Relaxed structures from a DFT study of these cases:
- a 2-atom Co cluster on α-cristobalite SiO2(101) with 4.9 Cl per nm²
- a single Co adatom on α-cristobalite SiO2(101) with 4.9 Cl per nm²
- a 3-atom Co cluster on α-cristobalite SiO2(101) with 4.9 Cl per nm²
- a 4-atom Co cluster on α-cristobalite SiO2(101) with 4.9 Cl per nm²
- a 5-atom Co cluster on α-cristobalite SiO2(101) with 4.9 Cl per nm²
- a 6-atom Co cluster on α-cristobalite SiO2(101) with 4.9 Cl per nm²

They can include metastable forms and reference structures, such as a clean host or a free molecule. Learned potentials proposed many of the starting structures, and made any amorphous part.

A slab (Cl8Co5H8O56Si32, net moment 9 μB), relaxed in PBEsol with the first 40 atoms held:
109
Lattice="12.8567 0 0 -2.0524 12.6918 0 0 0 27.2" pbc="T T F"
H 7.08 2.814 2
H 3.353 5.987 2
H -0.375 9.16 2
H 8.755 12.333 2
H 1.73 0.184 2.474
H 10.859 3.357 2.474
H 7.132 6.53 2.474
H 3.405 9.703 2.474
O 5.86 1.102 3.332
O 2.133 4.275 3.332
O 11.262 7.448 3.332
O 7.535 10.621 3.332
Si 6.589 2.542 3.355
Si 2.862 5.715 3.355
Si -0.866 8.888 3.355
Si 8.264 12.061 3.355
Si 2.254 0.294 3.843
O 9.267 0.518 3.774
Si 11.383 3.467 3.843
O 5.539 3.691 3.774
Si 7.656 6.64 3.843
O 1.812 6.864 3.774
Si 3.929 9.813 3.843
O 10.941 10.037 3.774
O 0 2.816 3.898
O 9.129 5.989 3.898
O 5.402 9.162 3.898
O 1.675 12.335 3.898
Si 5.232 0.017 4.345
O 2.383 1.84 4.29
Si 1.505 3.19 4.345
O 11.512 5.013 4.29
Si 10.634 6.363 4.345
O 7.785 8.186 4.29
Si 6.907 9.536 4.345
O 4.058 11.359 4.29
O 7.806 2.578 4.414
O 4.078 5.75 4.414
O 0.351 8.923 4.414
O 9.48 12.096 4.414
Si 10.777 11.234 4.849
Si 9.109 1.718 4.861
O 10.409 2.684 4.877
Si 5.378 4.891 4.857
O 6.685 5.85 4.884
Si 1.652 8.066 4.858
O 2.961 9.022 4.883
O -0.764 12.178 4.874
O 5.281 0.668 5.835
O 1.547 3.805 5.845
O 6.934 10.159 5.848
O 10.66 6.977 5.856
O 10.576 10.561 6.317
O 8.92 1.133 6.354
O 5.175 4.31 6.36
O 1.456 7.513 6.372
Si 4.755 0.429 7.342
Si 0.995 3.619 7.362
Si 10.185 6.824 7.396
Si 6.432 9.973 7.374
O 1.937 11.691 7.358
O 0.18 2.262 7.52
O 9.347 5.45 7.54
O 5.712 8.529 7.492
O 0.046 4.893 7.694
Si -1.591 10.945 7.733
Si 9.619 1.331 7.819
O 3.696 1.589 7.751
Si 5.83 4.483 7.838
O 9.252 8.104 7.781
O 5.396 11.151 7.769
O 11.066 0.638 7.86
O 7.303 3.821 7.87
O 3.579 7.027 7.883
Si 2.104 7.695 7.851
O -0.176 10.153 7.884
O -1.375 12.516 7.877
O 9.742 2.918 8.177
O 5.973 6.04 8.262
O 2.261 9.26 8.27
Si 1.32 10.568 8.334
O 5.972 0.499 8.407
O 2.268 3.711 8.389
Si 8.79 4.2 8.407
O 11.426 6.892 8.434
Si 5.069 7.371 8.417
O 7.68 10.086 8.408
Si 12.558 1.036 8.551
Si 3.532 2.809 8.799
Si 5.249 12.364 8.846
O 8.593 0.631 8.876
O 4.869 3.709 8.901
Si -0.141 6.002 8.853
O 1.156 6.97 8.94
Si 9 9.278 8.856
O 10.252 10.362 8.925
Cl 1.288 11.314 10.25
Cl 8.719 4.693 10.371
Cl 5.031 7.938 10.361
Co 1.493 0.522 10.608
Co 10.396 11.661 10.582
Co 12.34 1.258 10.739
Cl 3.222 2.036 10.706
Cl -0.413 5.165 10.67
Cl 4.984 11.644 10.72
Cl 8.812 8.605 10.75
Cl 10.95 2.101 12.289
Co -1.175 11.998 12.309
Co 11.726 0.064 12.526

A slab (Cl8Co5H8O56Si32, net moment 11 μB), relaxed in rev-vdW-DF2 with the first 40 atoms held:
109
Lattice="12.8567 0 0 -2.0524 12.6918 0 0 0 27.2" pbc="T T F"
H 7.08 2.814 2
H 3.353 5.987 2
H -0.375 9.16 2
H 8.755 12.333 2
H 1.73 0.184 2.474
H 10.859 3.357 2.474
H 7.132 6.53 2.474
H 3.405 9.703 2.474
O 5.86 1.102 3.332
O 2.133 4.275 3.332
O 11.262 7.448 3.332
O 7.535 10.621 3.332
Si 6.589 2.542 3.355
Si 2.862 5.715 3.355
Si -0.866 8.888 3.355
Si 8.264 12.061 3.355
Si 2.254 0.294 3.843
O 9.267 0.518 3.774
Si 11.383 3.467 3.843
O 5.539 3.691 3.774
Si 7.656 6.64 3.843
O 1.812 6.864 3.774
Si 3.929 9.813 3.843
O 10.941 10.037 3.774
O 0 2.816 3.898
O 9.129 5.989 3.898
O 5.402 9.162 3.898
O 1.675 12.335 3.898
Si 5.232 0.017 4.345
O 2.383 1.84 4.29
Si 1.505 3.19 4.345
O 11.512 5.013 4.29
Si 10.634 6.363 4.345
O 7.785 8.186 4.29
Si 6.907 9.536 4.345
O 4.058 11.359 4.29
O 7.806 2.578 4.414
O 4.078 5.75 4.414
O 0.351 8.923 4.414
O 9.48 12.096 4.414
Si 9.104 1.714 4.862
O 10.415 2.675 4.892
Si 5.377 4.888 4.862
O 6.687 5.848 4.892
Si 1.651 8.061 4.862
O 2.96 9.022 4.892
Si 10.78 11.235 4.86
O -0.767 12.195 4.893
O 5.265 0.656 5.843
O 1.536 3.829 5.846
O 10.661 6.995 5.847
O 6.938 10.168 5.85
O 8.901 1.09 6.347
O 5.168 4.27 6.348
O 1.448 7.439 6.347
O 10.569 10.628 6.35
Si 4.773 0.39 7.367
O 0.334 2.082 7.383
Si 1.037 3.551 7.366
O 9.44 5.264 7.407
Si 10.155 6.721 7.365
O 5.709 8.447 7.407
Si 6.437 9.897 7.372
O 2.025 11.619 7.417
O 11.056 0.562 7.822
Si 9.578 1.244 7.82
O 3.698 1.529 7.8
O 7.325 3.727 7.813
Si 5.852 4.416 7.818
O -0.039 4.682 7.817
O 3.602 6.896 7.826
Si 2.128 7.585 7.819
O 9.071 7.851 7.8
O -0.095 10.094 7.771
Si -1.581 10.744 7.812
O 5.38 11.047 7.817
O 9.762 2.805 8.225
O 6.034 5.978 8.231
O 2.313 9.145 8.234
Si 12.548 0.937 8.329
O -1.435 12.304 8.266
O 6.027 0.49 8.394
O 2.281 3.633 8.408
Si 8.81 4.111 8.354
O 11.406 6.806 8.399
Si 5.088 7.29 8.358
O 7.691 9.971 8.409
Si 1.379 10.465 8.354
O 8.627 0.498 8.895
Si 3.562 2.746 8.876
O 4.896 3.667 8.89
Si -0.174 5.919 8.875
O 1.167 6.83 8.881
Si 8.973 9.091 8.857
O 10.365 9.908 8.855
Si 5.236 12.278 8.874
Cl 12.503 1.693 10.259
Cl 8.723 4.692 10.299
Cl 5.022 7.904 10.295
Cl 1.248 11.055 10.291
Cl 8.685 8.229 10.728
Cl 3.278 2.049 10.756
Cl -0.464 5.259 10.768
Cl 4.908 11.606 10.764
Co 9.654 12.403 11.355
Co 9.117 10.189 11.816
Co 7.684 11.823 12.197
Co 10.654 11.458 13.024
Co 8.747 11.154 13.982

A slab (Cl8Co5H8O56Si32, net moment 9 μB), relaxed in PBEsol with the first 40 atoms held:
109
Lattice="12.8567 0 0 -2.0524 12.6918 0 0 0 27.2" pbc="T T F"
H 7.08 2.814 2
H 3.353 5.987 2
H -0.375 9.16 2
H 8.755 12.333 2
H 1.73 0.184 2.474
H 10.859 3.357 2.474
H 7.132 6.53 2.474
H 3.405 9.703 2.474
O 5.86 1.102 3.332
O 2.133 4.275 3.332
O 11.262 7.448 3.332
O 7.535 10.621 3.332
Si 6.589 2.542 3.355
Si 2.862 5.715 3.355
Si -0.866 8.888 3.355
Si 8.264 12.061 3.355
Si 2.254 0.294 3.843
O 9.267 0.518 3.774
Si 11.383 3.467 3.843
O 5.539 3.691 3.774
Si 7.656 6.64 3.843
O 1.812 6.864 3.774
Si 3.929 9.813 3.843
O 10.941 10.037 3.774
O 0 2.816 3.898
O 9.129 5.989 3.898
O 5.402 9.162 3.898
O 1.675 12.335 3.898
Si 5.232 0.017 4.345
O 2.383 1.84 4.29
Si 1.505 3.19 4.345
O 11.512 5.013 4.29
Si 10.634 6.363 4.345
O 7.785 8.186 4.29
Si 6.907 9.536 4.345
O 4.058 11.359 4.29
O 7.806 2.578 4.414
O 4.078 5.75 4.414
O 0.351 8.923 4.414
O 9.48 12.096 4.414
Si 1.655 8.069 4.848
Si 9.108 1.72 4.858
O 10.413 2.679 4.881
Si 5.377 4.884 4.854
O 6.682 5.848 4.879
O 2.963 9.024 4.882
Si 10.783 11.238 4.856
O -0.769 12.196 4.882
O 5.233 0.663 5.844
O 1.526 3.865 5.805
O 10.691 6.97 5.863
O 6.911 10.087 5.871
O 5.188 4.238 6.327
O 8.937 1.134 6.361
O 1.463 7.5 6.351
O 10.593 10.647 6.355
Si 1.089 3.64 7.339
Si 4.778 0.559 7.408
Si 10.172 6.776 7.388
Si 6.489 10.012 7.43
O 0.344 2.208 7.461
O 9.353 5.385 7.451
O 1.982 11.809 7.547
O 0.009 4.806 7.718
O 5.491 11.241 7.739
Si 9.612 1.349 7.827
Si 5.852 4.495 7.782
O 3.618 7.041 7.822
Si 2.149 7.724 7.805
O 9.187 7.998 7.784
O 5.71 8.644 7.796
O -0.083 10.186 7.808
Si -1.561 10.848 7.809
O 11.089 0.681 7.861
O 3.825 1.772 7.862
O 7.305 3.772 7.871
O 6.095 6.092 7.982
O 9.774 2.921 8.191
O 2.324 9.283 8.208
O -1.403 12.412 8.191
O 2.354 3.822 8.294
O 6.087 0.611 8.373
Si 12.584 1.034 8.377
Si 8.787 4.189 8.376
Si 5.106 7.294 8.406
O 7.807 10.148 8.363
Si 1.376 10.589 8.398
O 11.392 6.79 8.478
Si -0.097 5.991 8.801
Si 5.288 12.409 8.848
O 8.67 0.64 8.934
O 1.165 6.991 8.869
Si 9.033 9.211 8.855
O 10.383 10.098 8.918
O 4.871 3.96 8.958
Si 3.507 2.896 9.086
Cl 12.566 1.558 10.338
Cl 8.753 4.748 10.327
Cl 1.248 11.073 10.361
Cl 4.99 7.232 10.454
Cl -0.133 5.162 10.719
Cl 8.662 8.503 10.712
Cl 4.968 11.618 10.681
Co 4.26 4.551 10.873
Co 1.965 4.22 11.043
Co 3.183 2.38 11.195
Co 2.89 5.252 12.643
Co 4.153 3.532 12.839
Cl 3.636 1.384 13.123

A slab (Cl8Co5H8O56Si32, net moment 9 μB), relaxed in rev-vdW-DF2 with the first 40 atoms held:
109
Lattice="12.8567 0 0 -2.0524 12.6918 0 0 0 27.2" pbc="T T F"
H 7.08 2.814 2
H 3.353 5.987 2
H -0.375 9.16 2
H 8.755 12.333 2
H 1.73 0.184 2.474
H 10.859 3.357 2.474
H 7.132 6.53 2.474
H 3.405 9.703 2.474
O 5.86 1.102 3.332
O 2.133 4.275 3.332
O 11.262 7.448 3.332
O 7.535 10.621 3.332
Si 6.589 2.542 3.355
Si 2.862 5.715 3.355
Si -0.866 8.888 3.355
Si 8.264 12.061 3.355
Si 2.254 0.294 3.843
O 9.267 0.518 3.774
Si 11.383 3.467 3.843
O 5.539 3.691 3.774
Si 7.656 6.64 3.843
O 1.812 6.864 3.774
Si 3.929 9.813 3.843
O 10.941 10.037 3.774
O 0 2.816 3.898
O 9.129 5.989 3.898
O 5.402 9.162 3.898
O 1.675 12.335 3.898
Si 5.232 0.017 4.345
O 2.383 1.84 4.29
Si 1.505 3.19 4.345
O 11.512 5.013 4.29
Si 10.634 6.363 4.345
O 7.785 8.186 4.29
Si 6.907 9.536 4.345
O 4.058 11.359 4.29
O 7.806 2.578 4.414
O 4.078 5.75 4.414
O 0.351 8.923 4.414
O 9.48 12.096 4.414
Si 9.105 1.714 4.862
O 10.415 2.675 4.892
Si 5.378 4.889 4.861
O 6.688 5.849 4.892
Si 1.652 8.062 4.86
O 2.961 9.023 4.891
Si 10.779 11.233 4.862
O -0.767 12.194 4.892
O 5.251 0.651 5.849
O 1.527 3.828 5.847
O 10.669 6.997 5.849
O 6.935 10.165 5.85
O 8.899 1.087 6.344
O 5.17 4.277 6.349
O 1.458 7.442 6.345
O 10.573 10.611 6.346
Si 4.754 0.363 7.369
O 0.31 2.068 7.372
Si 1.024 3.524 7.36
O 9.433 5.256 7.371
Si 10.143 6.713 7.358
O 5.737 8.422 7.407
Si 6.44 9.888 7.371
O 1.996 11.594 7.397
O 11.051 0.539 7.824
Si 9.579 1.23 7.816
O 3.667 1.483 7.83
O 7.336 3.718 7.808
Si 5.86 4.396 7.819
O -0.058 4.651 7.825
O 3.608 6.906 7.828
Si 2.134 7.59 7.819
O 9.081 7.857 7.802
O -0.125 10.065 7.814
Si -1.6 10.747 7.819
O 5.366 11.023 7.816
O 9.766 2.793 8.224
O -1.429 12.306 8.245
Si 12.54 0.931 8.346
Si 8.822 4.106 8.339
O 6.027 5.951 8.266
O 2.305 9.143 8.251
O 6.007 0.453 8.4
O 2.271 3.605 8.398
O 11.378 6.774 8.419
Si 5.097 7.271 8.356
O 7.688 9.979 8.409
Si 1.359 10.456 8.36
Si -0.18 5.908 8.845
O 1.148 6.824 8.85
O 8.62 0.48 8.884
Si 3.557 2.736 8.866
O 4.925 3.592 8.864
Si 8.96 9.08 8.876
O 10.306 9.982 8.882
Si 5.229 12.256 8.877
Cl 12.483 1.588 10.27
Cl 8.768 4.731 10.271
Cl 5.07 8.009 10.29
Cl 1.266 11.081 10.289
Cl 3.3 2.034 10.783
Cl -0.385 5.279 10.806
Cl 8.682 8.394 10.759
Cl 4.941 11.586 10.765
Co 3.918 6.503 11.545
Co 1.706 5.978 11.57
Co 3.448 4.369 11.681
Co 2.146 7.648 12.909
Co 3.024 5.744 13.461

A slab (Cl8Co6H8O56Si32, net moment 14 μB), relaxed in r2SCAN+rVV10 with the first 40 atoms held:
110
Lattice="12.8567 0 0 -2.0524 12.6918 0 0 0 27.2" pbc="T T F"
H 7.08 2.814 2
H 3.353 5.987 2
H -0.375 9.16 2
H 8.755 12.333 2
H 1.73 0.184 2.474
H 10.859 3.357 2.474
H 7.132 6.53 2.474
H 3.405 9.703 2.474
O 5.86 1.102 3.332
O 2.133 4.275 3.332
O 11.262 7.448 3.332
O 7.535 10.621 3.332
Si 6.589 2.542 3.355
Si 2.862 5.715 3.355
Si -0.866 8.888 3.355
Si 8.264 12.061 3.355
Si 2.254 0.294 3.843
O 9.267 0.518 3.774
Si 11.383 3.467 3.843
O 5.539 3.691 3.774
Si 7.656 6.64 3.843
O 1.812 6.864 3.774
Si 3.929 9.813 3.843
O 10.941 10.037 3.774
O 0 2.816 3.898
O 9.129 5.989 3.898
O 5.402 9.162 3.898
O 1.675 12.335 3.898
Si 5.232 0.017 4.345
O 2.383 1.84 4.29
Si 1.505 3.19 4.345
O 11.512 5.013 4.29
Si 10.634 6.363 4.345
O 7.785 8.186 4.29
Si 6.907 9.536 4.345
O 4.058 11.359 4.29
O 7.806 2.578 4.414
O 4.078 5.75 4.414
O 0.351 8.923 4.414
O 9.48 12.096 4.414
Si 9.103 1.719 4.842
Si 5.375 4.891 4.843
Si 1.649 8.065 4.841
Si 10.78 11.24 4.843
O 10.407 2.673 4.864
O 6.679 5.846 4.863
O 2.952 9.02 4.864
O -0.775 12.194 4.864
O 5.268 0.64 5.836
O 1.533 3.83 5.831
O 10.666 6.987 5.835
O 6.932 10.161 5.837
O 8.904 1.109 6.32
O 5.175 4.285 6.322
O 1.448 7.456 6.318
O 10.591 10.653 6.333
O 0.332 2.089 7.336
Si 1.044 3.544 7.34
Si 10.167 6.699 7.339
Si 6.429 9.89 7.345
Si 4.781 0.375 7.351
O 9.443 5.259 7.367
O 5.707 8.449 7.38
O 2.008 11.622 7.391
O 11.041 0.61 7.794
Si 9.56 1.259 7.788
O 3.73 1.518 7.784
O 7.308 3.773 7.795
Si 5.833 4.433 7.79
O -0.015 4.668 7.807
O 3.583 6.941 7.793
Si 2.109 7.6 7.785
O 9.099 7.832 7.773
O -0.127 10.146 7.816
Si -1.608 10.781 7.804
O 5.392 11.036 7.796
O 9.707 2.81 8.204
O 5.984 5.987 8.2
O 2.26 9.152 8.2
Si 12.527 0.975 8.288
Si 8.794 4.13 8.314
Si 5.066 7.304 8.316
Si 1.367 10.483 8.329
O -1.493 12.33 8.259
O 6.029 0.442 8.371
O 2.289 3.598 8.361
O 11.41 6.768 8.363
O 7.689 9.945 8.358
O 8.625 0.484 8.837
Si 3.569 2.737 8.838
O 4.885 3.667 8.838
Si -0.164 5.909 8.84
O 1.157 6.829 8.825
Si 8.966 9.074 8.792
O 10.305 9.952 8.812
Si 5.248 12.261 8.846
Cl 12.472 1.741 10.187
Cl 8.735 4.758 10.232
Cl 5.002 7.926 10.237
Cl 1.332 11.098 10.256
Cl 3.276 2.05 10.703
Cl -0.438 5.273 10.728
Cl 8.673 8.36 10.687
Cl 4.984 11.59 10.722
Co 10.397 12.416 11.63
Co 9.825 10.102 11.978
Co -0.922 11.039 12.515
Co 8.925 11.77 13.255
Co -1.872 12.649 13.833
Co 10.466 10.373 14.147

A slab (Cl8Co6H8O56Si32, net moment 14 μB), relaxed in r2SCAN+rVV10 with the first 40 atoms held:
110
Lattice="12.8567 0 0 -2.0524 12.6918 0 0 0 27.2" pbc="T T F"
H 7.08 2.814 2
H 3.353 5.987 2
H -0.375 9.16 2
H 8.755 12.333 2
H 1.73 0.184 2.474
H 10.859 3.357 2.474
H 7.132 6.53 2.474
H 3.405 9.703 2.474
O 5.86 1.102 3.332
O 2.133 4.275 3.332
O 11.262 7.448 3.332
O 7.535 10.621 3.332
Si 6.589 2.542 3.355
Si 2.862 5.715 3.355
Si -0.866 8.888 3.355
Si 8.264 12.061 3.355
Si 2.254 0.294 3.843
O 9.267 0.518 3.774
Si 11.383 3.467 3.843
O 5.539 3.691 3.774
Si 7.656 6.64 3.843
O 1.812 6.864 3.774
Si 3.929 9.813 3.843
O 10.941 10.037 3.774
O 0 2.816 3.898
O 9.129 5.989 3.898
O 5.402 9.162 3.898
O 1.675 12.335 3.898
Si 5.232 0.017 4.345
O 2.383 1.84 4.29
Si 1.505 3.19 4.345
O 11.512 5.013 4.29
Si 10.634 6.363 4.345
O 7.785 8.186 4.29
Si 6.907 9.536 4.345
O 4.058 11.359 4.29
O 7.806 2.578 4.414
O 4.078 5.75 4.414
O 0.351 8.923 4.414
O 9.48 12.096 4.414
Si 9.102 1.718 4.84
Si 5.38 4.894 4.845
Si 1.648 8.065 4.839
Si 10.777 11.237 4.843
O 10.406 2.673 4.865
O 6.679 5.852 4.863
O 2.953 9.018 4.864
O -0.776 12.192 4.863
O 5.26 0.644 5.835
O 1.524 3.815 5.837
O 10.676 6.99 5.835
O 6.926 10.166 5.834
O 8.895 1.103 6.313
O 5.224 4.303 6.338
O 1.441 7.459 6.316
O 10.575 10.632 6.323
Si 4.751 0.366 7.338
Si 0.995 3.547 7.337
Si 10.164 6.738 7.343
O 0.259 2.113 7.359
O 9.411 5.306 7.36
O 5.702 8.474 7.392
Si 6.435 9.917 7.35
O 1.98 11.616 7.366
O 11.018 0.584 7.803
Si 9.554 1.263 7.779
O 3.676 1.498 7.759
Si 5.833 4.455 7.83
O -0.035 4.705 7.776
O 3.569 6.96 7.795
Si 2.091 7.615 7.784
O 9.127 7.898 7.762
O -0.152 10.128 7.8
Si -1.626 10.789 7.791
O 5.395 11.068 7.791
O 7.313 3.815 7.925
O 9.726 2.826 8.148
O 2.247 9.166 8.196
O -1.476 12.348 8.188
Si 12.503 0.964 8.31
Si 8.837 4.152 8.32
O 5.95 6.011 8.252
Si 5.044 7.336 8.314
Si 1.335 10.486 8.316
O 5.987 0.447 8.37
O 2.238 3.589 8.368
O 11.394 6.775 8.387
O 7.688 9.975 8.362
O 8.586 0.538 8.836
Si 3.526 2.729 8.79
O 4.845 3.64 8.803
Si -0.172 5.918 8.844
O 1.141 6.849 8.825
Si 8.963 9.102 8.833
O 10.281 10.03 8.844
Si 5.225 12.29 8.843
Cl 12.45 1.594 10.228
Cl 4.944 8.046 10.233
Cl 1.281 11.112 10.233
Cl 9.01 4.777 10.257
Cl 3.272 2.019 10.687
Cl -0.378 5.236 10.721
Cl 8.658 8.386 10.685
Cl 4.961 11.621 10.719
Co 5.231 5.947 11.665
Co 4.712 3.703 11.818
Co 7.012 4.486 11.777
Co 6.559 5.866 13.539
Co 4.361 5.099 13.592
Co 6.095 3.607 13.65

A slab (Cl8Co6H8O56Si32, net moment 14 μB), relaxed in r2SCAN+rVV10 with the first 40 atoms held:
110
Lattice="12.8567 0 0 -2.0524 12.6918 0 0 0 27.2" pbc="T T F"
H 7.08 2.814 2
H 3.353 5.987 2
H -0.375 9.16 2
H 8.755 12.333 2
H 1.73 0.184 2.474
H 10.859 3.357 2.474
H 7.132 6.53 2.474
H 3.405 9.703 2.474
O 5.86 1.102 3.332
O 2.133 4.275 3.332
O 11.262 7.448 3.332
O 7.535 10.621 3.332
Si 6.589 2.542 3.355
Si 2.862 5.715 3.355
Si -0.866 8.888 3.355
Si 8.264 12.061 3.355
Si 2.254 0.294 3.843
O 9.267 0.518 3.774
Si 11.383 3.467 3.843
O 5.539 3.691 3.774
Si 7.656 6.64 3.843
O 1.812 6.864 3.774
Si 3.929 9.813 3.843
O 10.941 10.037 3.774
O 0 2.816 3.898
O 9.129 5.989 3.898
O 5.402 9.162 3.898
O 1.675 12.335 3.898
Si 5.232 0.017 4.345
O 2.383 1.84 4.29
Si 1.505 3.19 4.345
O 11.512 5.013 4.29
Si 10.634 6.363 4.345
O 7.785 8.186 4.29
Si 6.907 9.536 4.345
O 4.058 11.359 4.29
O 7.806 2.578 4.414
O 4.078 5.75 4.414
O 0.351 8.923 4.414
O 9.48 12.096 4.414
Si 9.103 1.719 4.841
Si 5.377 4.891 4.844
Si 1.649 8.065 4.843
Si 10.778 11.237 4.844
O 10.408 2.674 4.867
O 6.68 5.847 4.866
O 2.953 9.02 4.865
O -0.775 12.194 4.865
O 5.263 0.644 5.84
O 1.527 3.824 5.831
O 10.67 7.002 5.831
O 6.939 10.156 5.837
O 8.899 1.118 6.322
O 5.189 4.282 6.327
O 1.45 7.459 6.323
O 10.587 10.631 6.325
Si 4.764 0.366 7.349
Si 1.022 3.557 7.339
O 9.443 5.282 7.339
Si 10.168 6.73 7.34
Si 6.439 9.895 7.348
O 0.313 2.11 7.378
O 5.705 8.459 7.397
O 1.977 11.622 7.364
O 11.05 0.608 7.773
Si 9.575 1.261 7.783
O 3.719 1.515 7.798
O 7.319 3.787 7.82
Si 5.843 4.444 7.797
O -0.022 4.702 7.78
O 3.585 6.949 7.795
Si 2.111 7.611 7.79
O 9.117 7.87 7.785
O -0.14 10.123 7.816
Si -1.614 10.784 7.796
O 5.391 11.051 7.763
O 9.718 2.817 8.198
O 5.989 5.998 8.198
O 2.261 9.166 8.2
O -1.465 12.34 8.199
Si 12.528 0.967 8.316
O 2.281 3.627 8.348
Si 8.818 4.145 8.29
Si 5.066 7.312 8.33
Si 1.349 10.487 8.323
O 6.006 0.419 8.382
O 11.408 6.783 8.37
O 7.689 9.964 8.366
O 8.637 0.474 8.825
Si 3.555 2.762 8.809
O 4.876 3.676 8.832
Si -0.165 5.921 8.838
O 1.155 6.844 8.832
Si 8.965 9.094 8.838
O 10.286 10.017 8.836
Si 5.254 12.269 8.819
Cl 12.438 1.586 10.236
Cl 8.834 4.844 10.21
Cl 1.325 11.137 10.236
Cl 4.99 7.898 10.259
Cl 3.235 2.126 10.72
Cl -0.423 5.239 10.712
Cl 8.684 8.421 10.713
Cl 5.041 11.462 10.682
Co 7.874 2.958 11.521
Co 5.582 2.358 11.626
Co 7.138 0.828 12.098
Co 6.511 3.827 13.162
Co 8.11 2.309 13.68
Co 5.857 1.713 13.796

A slab (Cl8Co6H8O56Si32, net moment 12 μB), relaxed in r2SCAN+rVV10 with the first 40 atoms held:
110
Lattice="12.8567 0 0 -2.0524 12.6918 0 0 0 27.2" pbc="T T F"
H 7.08 2.814 2
H 3.353 5.987 2
H -0.375 9.16 2
H 8.755 12.333 2
H 1.73 0.184 2.474
H 10.859 3.357 2.474
H 7.132 6.53 2.474
H 3.405 9.703 2.474
O 5.86 1.102 3.332
O 2.133 4.275 3.332
O 11.262 7.448 3.332
O 7.535 10.621 3.332
Si 6.589 2.542 3.355
Si 2.862 5.715 3.355
Si -0.866 8.888 3.355
Si 8.264 12.061 3.355
Si 2.254 0.294 3.843
O 9.267 0.518 3.774
Si 11.383 3.467 3.843
O 5.539 3.691 3.774
Si 7.656 6.64 3.843
O 1.812 6.864 3.774
Si 3.929 9.813 3.843
O 10.941 10.037 3.774
O 0 2.816 3.898
O 9.129 5.989 3.898
O 5.402 9.162 3.898
O 1.675 12.335 3.898
Si 5.232 0.017 4.345
O 2.383 1.84 4.29
Si 1.505 3.19 4.345
O 11.512 5.013 4.29
Si 10.634 6.363 4.345
O 7.785 8.186 4.29
Si 6.907 9.536 4.345
O 4.058 11.359 4.29
O 7.806 2.578 4.414
O 4.078 5.75 4.414
O 0.351 8.923 4.414
O 9.48 12.096 4.414
Si 9.103 1.719 4.844
Si 5.375 4.889 4.849
Si 1.645 8.064 4.842
Si 10.779 11.239 4.84
O 10.407 2.672 4.866
O 6.677 5.848 4.865
O 2.954 9.015 4.866
O -0.775 12.193 4.865
O 5.273 0.657 5.833
O 1.548 3.884 5.791
O 6.938 10.145 5.842
O 10.68 6.959 5.85
O 8.909 1.116 6.33
O 5.186 4.285 6.335
O 1.409 7.486 6.329
O 10.576 10.656 6.33
O 0.143 2.199 7.196
Si 0.959 3.607 7.254
Si 4.779 0.436 7.357
O 9.338 5.371 7.432
Si 10.202 6.747 7.384
Si 6.454 9.942 7.365
O 1.983 11.691 7.385
O 5.673 8.534 7.483
O 0.016 4.814 7.721
Si 9.534 1.32 7.806
O 3.79 1.604 7.822
Si 5.774 4.479 7.826
O 3.541 7.001 7.778
Si 2.063 7.667 7.787
O 9.21 7.973 7.761
O -0.147 10.204 7.82
Si -1.618 10.863 7.789
O 5.44 11.127 7.76
O 11.001 0.64 7.888
O 7.245 3.81 7.935
O -1.464 12.443 8.13
Si 12.515 1.058 8.212
O 9.684 2.886 8.16
O 5.953 6.048 8.182
O 2.246 9.223 8.189
O 2.179 3.46 8.292
Si 5.016 7.344 8.329
Si 1.346 10.553 8.32
O 6.024 0.469 8.386
Si 8.76 4.194 8.359
O 11.413 6.754 8.438
O 7.709 10.007 8.373
Si 9.009 9.163 8.829
Si 5.253 12.309 8.844
O 8.592 0.584 8.88
O 4.739 3.839 8.898
O 1.134 6.942 8.896
O 10.288 10.148 8.871
Si 3.491 2.683 9.038
Si -0.187 5.841 9.03
Cl -0.217 1.814 10.134
Co 1.402 3.847 10.183
Cl 8.82 4.739 10.313
Cl 4.866 7.813 10.31
Cl 1.297 11.177 10.251
Co 3.632 4.594 10.69
Co 1.885 6.039 10.685
Cl 8.721 8.442 10.692
Cl 4.993 11.559 10.697
Co -0.185 5.173 11.209
Co 3.047 2.446 11.261
Co 1.792 4.296 12.418
Cl 2.693 2.378 13.428
Cl -0.312 4.713 13.355
